First-principles data

We ran LDA (VWN) on TiSSe in P3m1 and found that its density of states within about 0.4 eV of the Fermi energy is 0.306 states/eV per atom. When the (11$\bar{2}$0) facet of Zn$_{4}$CdS$_{5}$ in R3m (7.7 Å thick film) is calculated with GGA-PBEsol, the average nearest-neighbor distance is 2.289 Å, the film thickness t from the outermost nuclear positions is 6.594 Å and the min. internuclear distance is 2.238 Å. When the (101) facet of Mn$_{2}$B in I4/mcm (6.4 Å thick film) is calculated with GGA-PBE (remark: doubtful), the density of states within about 0.2 eV of the Fermi energy is 1.332 states/eV per atom. We ran GGA-PBE on an As-on-Sb substitution in rock salt YSb in Fm$\bar{3}$m (1 in every 16 substituted) and found that its density of states within about 0.4 eV of the Fermi energy is 0.155 states/eV per atom. When a neutral N vacancy (next to 6 Nb) in TaNb2N3 in P-6m2 (24-atom cell, from the pure elements) is calculated with GGA-PBEsol, the formation energy E$_{f}$ is 4.88 eV. We ran BLYP on a neutral W vacancy in MgCu2-type W$_{2}$Zr (W-rich limit, 24-atom supercell) (remark: doubtful: it includes the strain energy of another functional's geometry) and found that its formation energy E$_{f}$ is 2.94 eV. We ran r²SCAN on a neutral Ti vacancy in TaTiCN in R3m (periodic cell with 28 atoms) and found that its average outward breathing displacement of the defect's nearest neighbours is 0.075 Å and its largest displacement magnitude among host-lattice atoms is 0.145 Å. We ran r2SCAN+D4 on a sheet of InSe in R3m (1 layer) and found that its ionisation energy is 6.30 eV.